Compound, Symmetry, Method, Remark, K/G, Longitudinal sound velocity vL [km s⁻¹], Transverse elastic wave velocity vt [km s⁻¹], Debye velocity [km s⁻¹], θ_Debye [K], "κph,min [W/m-K]"
CsAuPSe2S, C2/m, r²SCAN+rVV10, -, 1.98, 2.40, 1.32, 1.47, 143, 0.30
tetragonal Sr2Ir4Ge3As, P-4m2, r2SCAN, "metallic, and in good metals electrons carry most of the heat", 2.80, 4.31, 2.12, 2.38, 267, 0.67
tetragonal AgMg2GeSe4, I-42m, r²SCAN+rVV10, "metallic, and in good metals electrons carry most of the heat", 6.07, 3.74, 1.38, 1.56, 156, 0.41
monoclinic Ni3Rh4Ir2, C2/m, r2SCAN, "metallic, and in good metals electrons carry most of the heat", 1.98, 5.62, 3.09, 3.44, 437, 1.2
Ba2LaAg2TaO8, P4/mmm, r2SCAN, "metallic, and in good metals electrons carry most of the heat", 2.16, 5.11, 2.73, 3.05, 370, 0.98
TiGa2, Cmmm, r2SCAN, "metallic, and in good metals electrons carry most of the heat", 1.55, 5.65, 3.33, 3.69, 442, 1.1
HgCdSeS, R3m, r²SCAN+rVV10, -, 4.14, 3.42, 1.46, 1.65, 164, 0.39
orthorhombic Lu7Pd2Te2, Imm2, r2SCAN, "metallic, and in good metals electrons carry most of the heat", 2.09, 3.39, 1.83, 2.04, 207, 0.45
monoclinic AlC4N2H4Br3, C2/c, r²SCAN+rVV10, -, 1.91, 3.19, 1.77, 1.97, 238, 0.62
monoclinic V4Mo3Cr2, C2/m, r2SCAN, "metallic, and in good metals electrons carry most of the heat", 3.26, 6.42, 3.00, 3.37, 421, 1.2
NbWMo, I4mm, r2SCAN, "metallic, and in good metals electrons carry most of the heat", 2.24, 5.68, 3.00, 3.36, 393, 1.0
orthorhombic CaFeB4, Pbam, r2SCAN, "metallic, and in good metals electrons carry most of the heat", 0.99, 10.2, 6.71, 7.35, 1037, 3.0